Simulation summary

Within r²SCAN+D3(BJ), Al1 Cd1 Sb1 Se1 in R3m is found to have a theoretical VBM–CBM gap of 0.95 eV.
Ga2 Mg1 Se3 Te1 in P1 (under uniaxial strain of +1.5% in the [010] direction) was studied in PBEsol, where its theoretical VBM–CBM gap equals 1.63 eV.
Within r²SCANh+SOC, Cd4 Pb1 Te5 in R3m is found to have a theoretical VBM–CBM gap of 1.32 eV.
Mo6 Ta2 Ti1 Zr1 in Amm2 ((001) in-plane biaxial strain of -1.5%, no out-of-plane cell relaxation) was studied in HSE06, where its theoretical VBM–CBM gap equals 0.00 eV.
monoclinic zinc tungstate (under uniaxial strain of +2.4% in the [001] direction) was studied in TASK, where its theoretical VBM–CBM gap equals 3.72 eV.
O6 Ru1 Sr2 Ti1 in I4/m was studied in HSE06, where its theoretical VBM–CBM gap equals 0.00 eV.
Within M06-SX, Ba3 Hf1 O9 Ti1 Zr1 in P3m1 ((0001) in-plane biaxial strain of +2%, no out-of-plane cell relaxation) is found to have a theoretical VBM–CBM gap of 4.49 eV.
Within HSE06, Ni1 Ta5 in C2/m is found to have a theoretical VBM–CBM gap of 0.00 eV.
Within HSE06, Al1 Ga1 Ru2 in Fm3̄m is found to have a theoretical VBM–CBM gap of 0.00 eV.
Within HISS, Cd1 Fr2 H4 in I4/mmm (+1.8% [001]/[110] shear strain) is found to have a theoretical VBM–CBM gap of 2.56 eV.
Mn1 Ru1 Te4 in P2/m was studied in HSE06, where its theoretical VBM–CBM gap equals 0.00 eV.
Zr2PdAuCu2In2 in P-4m2 was studied in HSE12s, where its theoretical VBM–CBM gap equals 0.00 eV.